## antipolar o-ZrO2 (Pbca) with 18.8% Nd cation substitution compensated by 4.69% vacancies on the O sublattice, σ = 0, single SQS configuration, Zr26Nd6O61
r²SCAN+rVV10 results
effective coordination number (ECN) of Nd: 7.1
mean bond length at Nd sites: 2.395 Å
effective coordination number (ECN) of Zr: 6.5
mean bond length at Zr sites: 2.143 Å
effective coordination number (ECN) of O: 3.3
mean bond length at O sites: 2.166 Å